Calculated properties

LAK on r²SCAN geometries run on a-InGaZnO₄ at a low density of 5.24 g/cm³, O atom (bonded to 3 In at 2.09 to 2.16 Å), defect-free, melt-quenched sample 8 (remark: such values missed their lab check; a learned potential made the glass) finished: ¹⁷O quadrupolar coupling constant C_Q = 4.19 MHz